Formula  Case  Functional  Remark  Result
reaction Ru(C6H6)(chd)* → Ru(chd)* + C6H6* on Ru/Si-terminated CsCl-type RuSi(110)  chd: 1,3-cyclohexadiene  harmonic transition-state theory on RPBE//rev-vdW-DF2  only an estimate, as no saddle converged  log10 kb (s⁻¹ per site, unit coverages) at 300 °C -16.7; log10 of the fraction of gas-phase collisions with the surface that lead to reaction at 300 °C -32.5
surface reaction SiH3(ads) → SiH2(ads) + H(ads) on ScSi(010) with mixed Sc/Si termination (c < a < b)  -  harmonic transition-state theory on rev-vdW-DF2  this method missed its lab check on barriers; the program warned about an electronic state  log10 kb (s⁻¹ per site, unit coverages) at 300 °C 9.1
NH3* + F* → NH2* + HF* on Rh(211)  -  harmonic transition-state theory on r²SCAN+rVV10//rev-vdW-DF2  the same calculation in rev-vdW-DF2 missed its lab check on barriers; the slab's lower magnetic state isn't used  log10 kb (s⁻¹ per site, unit coverages) at 300 °C 8.6
surface reaction SiH3N(C(CH3)(NCH3))(CH3)(ads) → Me-amd(ads) + SiH3(ads) on Ru(10-11)  Me-amd: N,N'-dimethylacetamidinate  harmonic transition-state theory on rev-vdW-DF2  this method missed its lab check on barriers; it probably has a faster way to split; only an estimate, as no saddle converged; a reactant or product has no intact minimum  log10 kb (s⁻¹ per site, unit coverages) at 300 °C -22.3
the reaction AlH3(N(CH3)3)* → AlH2(N(CH3)3)* + H* on Al/Ir-terminated IrAl(110)  -  harmonic transition-state theory on r²SCAN+rVV10//rev-vdW-DF2  the same calculation in rev-vdW-DF2 missed its lab check on barriers; a bond is so stretched that an adsorbate may be little more than its pieces; it probably has a faster way to split  log10 kb (s⁻¹ per site, unit coverages) at 300 °C 10.3
the reaction MoOBr3* → MoOBr2* + Br* on Mo(110) precovered with 8.9 C per nm²  1.12 nm² cell  harmonic transition-state theory on optB88-vdW//rev-vdW-DF2  the same calculation in rev-vdW-DF2 missed its lab check on clean surfaces' barriers; the surface itself rearranges; the layer rearranges into a higher form than its reference, and a lower one may exist; an adsorbed state may be short-lived; the layer rearranges into a lower form than its reference; the layer has a lower arrangement that the search missed; may include a further rebuilding of the surface  log10 kb (s⁻¹ per site, unit coverages) at 300 °C 1.6
reaction Al(CH3)3* → Al(CH3)2* + CH3* on Al-terminated θ-CuAl2(001) precovered with 15.7 Al per nm²  1.46 nm² surface supercell  harmonic transition-state theory on r²SCAN+rVV10//rev-vdW-DF2  the same calculation in rev-vdW-DF2 missed its lab check on clean surfaces' barriers; the surface itself rearranges  log10 kb (s⁻¹ per site, unit coverages) at 300 °C 9.0; log10 of the fraction of gas-phase collisions with the surface that lead to reaction at 300 °C 0.0
elementary step TaCl5* + AlI2* → TaCl4* + AlClI2* on Al-terminated Al3Ta(110)  -  harmonic transition-state theory on optB88-vdW//rev-vdW-DF2  the same calculation in rev-vdW-DF2 missed its lab check on barriers; the program warned about an electronic state  log10 kb (s⁻¹ per site, unit coverages) at 300 °C -0.1